Computed values

compound & symmetry & case & method & cell parameter a [Å] & lattice constant c [Å] & ρ [g/cm3] & ⟨d$_{NN}$⟩ [Å] & minimum distance from S to its nearest neighbors [Å] & longest S bond length in the first coordination shell [Å] \\
\hline
GaZn$_2$LiS$_4$ & I-42m, No. 121 & pressurized to 10 GPa & r²SCAN & 5.226 & 10.20 & 4.001 & 2.235 & 2.224 & 2.257 \\